Relaxed structures from a DFT study of Ti on Hf's site next to interstitial H in HfO2 (Pca21)

They can include metastable forms, forms that only their symmetry keeps from distorting, and reference structures, such as a clean host or a free molecule. Many lattices were held, and may come from another functional. Learned potentials proposed many of the starting structures, and made any amorphous part.

A supercell with the defect (1 H, 31 Hf, 64 O and 1 Ti atoms, charge +2, net moment 1 μB), relaxed in r2SCAN:
97
Lattice="10.4922 0 0 0 5.0301 10.1176 5.2461 -10.0602 0" pbc="T T T"
Hf 5.453 -8.859 0.013
Hf 10.605 -8.925 0.018
Hf 8.065 -6.191 0.014
Hf 13.325 -6.072 0.048
Hf 5.441 -3.832 0.009
Hf 10.666 -3.837 0.014
Hf 2.774 -1.18 0.017
O 6.635 -0.193 1.242
O 9.257 0.222 1.221
O 6.66 -5.215 1.255
O 11.894 -5.196 1.283
O 4.034 -4.81 1.269
O 9.28 -4.832 1.267
O 1.399 -0.177 1.266
O 4.015 0.19 1.276
O 5.959 -7.889 1.818
O 11.181 -7.907 1.818
O 8.576 -7.195 1.808
O 13.809 -7.17 1.837
O 5.952 -2.866 1.831
O 11.191 -2.847 1.81
O 3.316 -2.154 1.834
O 8.565 -2.15 1.814
Hf 5.087 -6.196 2.532
Hf 10.324 -6.215 2.533
Hf 7.705 -3.857 2.537
Hf 5.075 -1.177 2.541
Hf 10.311 -1.153 2.511
Hf 2.456 1.179 2.541
Hf 7.684 1.18 2.532
Hf 12.939 -3.839 2.554
O 6.481 -5.23 3.79
O 11.713 -5.238 3.803
O 3.853 -4.837 3.793
O 9.102 -4.835 3.802
O 1.226 -0.203 3.793
O 6.468 -0.206 3.793
O 3.841 0.192 3.805
O 9.095 0.195 3.777
O 9.79 -7.208 4.349
O 15.047 -7.194 4.348
O 12.386 -2.874 4.344
O 9.799 -2.167 4.344
O 7.163 -2.872 4.366
O 4.518 -2.173 4.368
O 7.158 2.138 4.358
O 1.923 2.156 4.361
Hf 13.299 -6.23 5.027
Hf 5.416 -3.864 5.048
Hf 10.652 -3.877 5.023
Hf 2.763 -1.173 5.022
Hf 8.051 -1.171 5.046
Hf 8.048 -6.211 5.06
Hf 5.407 1.146 5.068
Hf 10.661 1.167 5.053
O 6.643 -5.223 6.323
O 11.922 -5.226 6.317
O 9.309 -4.834 6.342
O 14.48 -4.836 6.326
O 6.66 -0.215 6.331
O 11.885 -0.219 6.33
O 4.011 0.075 6.342
O 9.266 0.196 6.317
O 5.891 -2.86 6.89
O 3.151 -2.376 6.888
O 8.64 -2.202 6.871
O 5.931 2.142 6.883
O 0.692 2.152 6.889
O 3.328 2.849 6.873
O 8.565 2.869 6.868
O 11.341 -2.875 6.952
Ti 12.951 -4.076 7.465
Hf 10.314 -6.222 7.606
Hf 15.562 -6.211 7.585
Hf 7.688 -3.87 7.591
Hf 5.115 -1.154 7.648
Hf 10.319 -1.126 7.605
Hf 2.446 1.167 7.583
Hf 7.701 1.174 7.569
O 11.717 -5.162 8.802
O 14.236 -4.775 8.8
O 9.115 0.198 8.844
O 6.434 -5.207 8.854
O 9.056 -4.842 8.86
O 6.484 -0.192 8.851
O 11.75 -0.218 8.873
O 3.876 0.241 8.855
O 7.181 -2.842 9.388
O 9.851 -2.167 9.404
O 4.531 -2.137 9.438
O 1.926 2.157 9.4
O 7.172 2.169 9.389
O 4.563 2.902 9.435
O 9.794 2.905 9.41
O 12.502 -2.901 9.504
H 13.265 -3.474 9.692
Hf 8.028 3.848 10.117

A supercell with the defect (1 H, 31 Hf, 64 O and 1 Ti atoms, charge +2, net moment 1 μB), relaxed in HSE06:
97
Lattice="10.4922 0 0 0 5.0301 10.1176 5.2461 -10.0602 0" pbc="T T T"
Hf 5.456 -8.852 0.022
Hf 10.606 -8.924 0.025
Hf 8.071 -6.193 0.025
Hf 5.442 -3.824 0.018
Hf 10.671 -3.833 0.021
Hf 2.775 -1.182 0.023
Hf 8.031 -1.186 0.008
Hf 13.33 -6.078 0.054
O 6.648 -0.184 1.245
O 9.273 0.21 1.223
O 6.676 -5.202 1.259
O 11.911 -5.185 1.283
O 4.05 -4.826 1.27
O 9.296 -4.844 1.27
O 1.413 -0.165 1.271
O 4.028 0.179 1.28
O 5.971 -7.875 1.805
O 11.188 -7.901 1.813
O 8.586 -7.207 1.797
O 13.821 -7.182 1.826
O 5.961 -2.854 1.821
O 11.202 -2.835 1.793
O 3.327 -2.167 1.819
O 8.576 -2.162 1.803
Hf 5.089 -6.198 2.54
Hf 10.326 -6.224 2.539
Hf 7.705 -3.853 2.546
Hf 10.312 -1.158 2.518
Hf 2.459 1.182 2.549
Hf 7.684 1.183 2.538
Hf 12.942 -3.836 2.558
Hf 5.073 -1.182 2.553
O 6.47 -5.218 3.795
O 11.702 -5.232 3.801
O 3.841 -4.847 3.795
O 9.093 -4.845 3.806
O 1.216 -0.193 3.797
O 6.455 -0.198 3.799
O 3.829 0.182 3.81
O 9.083 0.181 3.78
O 7.16 -7.892 4.348
O 9.781 -7.22 4.338
O 15.038 -7.205 4.334
O 12.367 -2.864 4.319
O 9.789 -2.182 4.33
O 7.149 2.147 4.347
O 7.153 -2.86 4.355
O 4.501 -2.187 4.358
Hf 13.303 -6.236 5.03
Hf 10.649 -3.883 5.017
Hf 2.751 -1.18 5.025
Hf 8.048 -6.215 5.068
Hf 5.416 -3.859 5.058
Hf 8.054 -1.177 5.056
Hf 5.406 1.146 5.076
Hf 10.662 1.172 5.06
O 6.659 -5.21 6.329
O 11.936 -5.221 6.314
O 14.492 -4.85 6.33
O 9.323 -4.845 6.343
O 6.677 -0.199 6.336
O 11.89 -0.202 6.331
O 4.025 0.041 6.347
O 9.277 0.19 6.321
O 11.366 -2.87 6.949
O 5.894 -2.846 6.88
O 3.063 -2.41 6.862
O 8.656 -2.21 6.859
O 5.939 2.149 6.875
O 0.703 2.165 6.876
O 3.339 2.831 6.858
O 8.576 2.86 6.855
Ti 12.952 -4.099 7.468
Hf 10.312 -6.227 7.613
Hf 15.567 -6.213 7.593
Hf 7.69 -3.858 7.597
Hf 10.317 -1.121 7.615
Hf 2.447 1.168 7.591
Hf 7.706 1.184 7.575
Hf 5.142 -1.147 7.665
O 11.702 -5.153 8.799
O 14.217 -4.792 8.8
O 9.11 0.188 8.846
O 6.421 -5.191 8.858
O 9.043 -4.851 8.863
O 6.482 -0.177 8.858
O 11.745 -0.209 8.877
O 3.873 0.233 8.859
O 7.173 -2.825 9.375
O 9.847 -2.177 9.393
O 4.524 -2.149 9.416
O 1.919 2.17 9.384
O 7.164 2.182 9.379
O 4.554 2.893 9.424
O 9.786 2.892 9.397
O 12.498 -2.899 9.513
H 13.258 -3.475 9.691

A supercell with the defect (1 H, 31 Hf, 64 O and 1 Ti atoms, charge +2, net moment 1 μB), relaxed in PBEsol:
97
Lattice="10.4922 0 0 0 5.0301 10.1176 5.2461 -10.0602 0" pbc="T T T"
Hf 5.448 -8.865 0.008
Hf 10.609 -8.929 0.01
Hf 8.059 -6.193 0.005
Hf 13.322 -6.071 0.042
Hf 2.775 -1.178 0.01
O 9.253 0.221 1.234
O 6.654 -5.22 1.262
O 11.886 -5.194 1.289
O 4.028 -4.807 1.276
O 9.276 -4.829 1.273
O 1.397 -0.183 1.275
O 6.637 -0.192 1.256
O 4.014 0.19 1.282
O 5.953 -7.894 1.828
O 11.186 -7.896 1.807
O 8.572 -7.196 1.816
O 13.806 -7.172 1.83
O 5.952 -2.863 1.818
O 11.188 -2.842 1.807
O 3.315 -2.16 1.829
O 8.564 -2.154 1.804
Hf 5.081 -6.192 2.531
Hf 10.32 -6.201 2.535
Hf 7.704 -3.864 2.535
Hf 5.073 -1.172 2.542
Hf 10.306 -1.144 2.517
Hf 2.452 1.168 2.546
Hf 7.682 1.178 2.533
Hf 12.932 -3.847 2.56
O 6.473 -5.23 3.798
O 11.704 -5.231 3.818
O 3.848 -4.839 3.797
O 9.094 -4.836 3.81
O 1.223 -0.206 3.807
O 6.466 -0.2 3.798
O 3.838 0.186 3.815
O 9.088 0.198 3.789
O 9.783 -7.214 4.343
O 15.04 -7.2 4.347
O 7.162 -2.87 4.35
O 9.795 -2.164 4.342
O 12.4 -2.875 4.357
O 4.531 -2.172 4.355
O 1.919 2.157 4.364
O 7.152 2.153 4.352
Hf 13.29 -6.208 5.045
Hf 8.046 -6.201 5.064
Hf 5.417 -3.866 5.054
Hf 10.655 -3.861 5.068
Hf 2.782 -1.183 5.06
Hf 8.045 -1.174 5.053
Hf 5.407 1.144 5.072
Hf 10.657 1.159 5.062
O 6.636 -5.235 6.33
O 11.935 -5.2 6.333
O 9.285 -4.852 6.344
O 14.483 -4.827 6.325
O 6.645 -0.212 6.331
O 11.888 -0.217 6.342
O 4.013 0.116 6.349
O 9.268 0.184 6.327
O 5.944 -2.872 6.881
O 11.264 -2.909 6.934
O 3.286 -2.31 6.913
O 8.608 -2.192 6.868
O 0.688 2.162 6.889
O 5.943 2.162 6.873
O 3.334 2.846 6.877
O 8.568 2.859 6.867
Ti 12.946 -3.917 7.428
Hf 10.335 -6.196 7.609
Hf 15.547 -6.186 7.58
Hf 7.692 -3.874 7.588
Hf 5.08 -1.195 7.621
Hf 10.332 -1.178 7.591
Hf 2.443 1.164 7.584
Hf 7.699 1.15 7.573
O 11.718 -5.17 8.83
O 14.24 -4.733 8.81
O 6.439 -5.217 8.861
O 9.066 -4.844 8.869
O 6.481 -0.204 8.851
O 11.742 -0.223 8.878
O 3.87 0.238 8.86
O 9.113 0.196 8.853
O 7.184 -2.856 9.399
O 9.843 -2.168 9.411
O 1.918 2.155 9.403
O 7.168 2.17 9.383
O 4.555 2.89 9.427
O 9.784 2.911 9.404
O 12.508 -2.897 9.459
O 4.54 -2.127 9.458
H 13.285 -3.497 9.629
Hf 5.441 1.18 10.11
Hf 10.655 1.185 10.115
Hf 8.021 3.873 10.091

A supercell with the defect (1 H, 31 Hf, 64 O and 1 Ti atoms, charge +2, net moment 1 μB), relaxed in RPBE:
97
Lattice="10.4922 0 0 0 5.0301 10.1176 5.2461 -10.0602 0" pbc="T T T"
Hf 10.607 -8.93 0
Hf 13.323 -6.063 0.032
O 6.621 -0.206 1.243
O 9.235 0.239 1.222
O 6.638 -5.234 1.251
O 11.87 -5.209 1.276
O 4.014 -4.787 1.266
O 9.26 -4.815 1.26
O 1.379 -0.199 1.261
O 3.997 0.206 1.269
O 5.932 -7.914 1.847
O 11.168 -7.915 1.829
O 8.552 -7.177 1.837
O 5.936 -2.88 1.84
O 11.17 -2.86 1.828
O 3.297 -2.141 1.85
O 8.546 -2.136 1.824
O 13.786 -7.152 1.851
Hf 5.081 -6.191 2.522
Hf 10.319 -6.199 2.525
Hf 7.705 -3.867 2.526
Hf 5.073 -1.168 2.532
Hf 10.305 -1.142 2.508
Hf 2.449 1.165 2.537
Hf 7.681 1.175 2.527
Hf 12.931 -3.85 2.55
O 6.489 -5.246 3.785
O 11.719 -5.246 3.804
O 3.863 -4.825 3.786
O 9.109 -4.823 3.797
O 1.237 -0.22 3.794
O 6.48 -0.215 3.786
O 3.851 0.201 3.802
O 9.103 0.212 3.777
O 9.801 -7.196 4.365
O 15.057 -7.181 4.369
O 7.18 -2.89 4.372
O 12.418 -2.894 4.376
O 4.55 -2.153 4.377
O 9.813 -2.147 4.363
O 1.937 2.138 4.386
O 7.17 2.133 4.376
Hf 13.289 -6.207 5.035
Hf 5.416 -3.868 5.044
Hf 2.782 -1.183 5.05
Hf 8.045 -1.173 5.045
Hf 8.046 -6.199 5.054
Hf 10.656 -3.863 5.058
Hf 5.406 1.142 5.063
Hf 10.657 1.156 5.053
O 6.62 -5.251 6.317
O 11.917 -5.219 6.323
O 9.27 -4.836 6.331
O 14.465 -4.811 6.313
O 6.628 -0.231 6.32
O 11.874 -0.233 6.328
O 3.997 0.131 6.338
O 9.254 0.196 6.315
O 5.927 -2.892 6.902
O 3.271 -2.293 6.936
O 8.592 -2.176 6.889
O 5.923 2.141 6.896
O 11.163 2.144 6.911
O 3.317 2.867 6.899
O 8.55 2.876 6.888
O 11.251 -2.927 6.954
Ti 12.948 -3.922 7.426
Hf 10.337 -6.192 7.598
Hf 15.546 -6.183 7.572
Hf 7.692 -3.878 7.577
Hf 5.076 -1.194 7.611
Hf 10.333 -1.178 7.583
Hf 7.698 1.146 7.564
Hf 2.443 1.163 7.573
O 6.456 -5.233 8.848
O 11.739 -5.174 8.816
O 14.263 -4.723 8.796
O 6.495 -0.219 8.84
O 9.126 0.209 8.84
O 3.885 0.253 8.847
O 9.082 -4.83 8.855
O 11.755 -0.235 8.863
O 7.199 -2.876 9.419
O 9.858 -2.15 9.433
O 1.938 2.136 9.425
O 7.187 2.152 9.402
O 9.802 2.929 9.425
O 12.512 -2.9 9.48
O 4.553 -2.111 9.477
O 4.578 2.913 9.45
H 13.278 -3.489 9.66
Hf 5.446 -3.84 10.112
Hf 8.057 -1.162 10.113
Hf 5.442 1.181 10.102
Hf 10.654 1.183 10.105
Hf 2.776 3.854 10.116
Hf 8.022 3.874 10.082
